The (110) surface of HfZrRuRh [F-43m] (4.6 Å film) was studied in HISS+SOC, where its density of states within about 0.2 eV of the Fermi energy equals 0.503 states/eV per atom.
Within MACE-MPA-0 (machine-learned potential), orthorhombic Cd$_2$Zn$_2$Pd$_4$PtNi$_3$Sc$_4$ [Fmm2, orthorhombic] is found to have an average volume per atom of 16 Å^3/atom.
Within WC, Mg2Au3Hg4 [C2/m] is found to have a density of states within about 0.4 eV of the Fermi energy of 0.261 states/eV per atom.
Within DFT-LDA, LiCu2TaSe2S2 [P2] (remark: doubtful) is found to have a hole effective mass (harmonic mean over directions) of 0.725 m₀.